Computed values

Task: estimate the HSE result for ScPdCu4 (F-43m).
Answer: D(E) averaged from about 0.4 eV below to about 0.4 eV above EF 0.440 states/eV per atom